Task: estimate the ωB97X-D3(BJ) result for the ligand redistribution PtF$_6$(g) + AlI$_3$(g) → PtF$_5$I(g) + AlFI$_2$(g).
Answer: Pt-F distance (reacting bond in the first reactant) 1.82 Å, Pt-F Mayer bond order (reacting bond in the first reactant) 0.93, Hirshfeld charge on the Pt in the first reactant 1.05 e, Al-I distance (reacting bond in the second reactant) 2.43 Å, Al-I Mayer bond order (reacting bond in the second reactant) 1.29 and Hirshfeld charge on the Al in the second reactant 0.35 e